First-principles data

At the ωB97M-V/SMD//B3LYP-D4 with no outer waters level, the dication [La(C3H3O4)(H2O)8]²⁺ in water (tricapped trigonal prismatic, singlet, ligand bound by 1 carboxyl O, protonated at carboxyl O; ligand, in any protonation state: malonate) shows an intrinsic atomic orbital partial charge on lanthanum of 1.71 e, a q_IAO(malonate) of -0.63 e, a mean net charge per inner-sphere water molecule in the intrinsic atomic orbital basis of 0.12 e and an IAO partial charge of the most positively charged hydrogen atom of 0.433 e.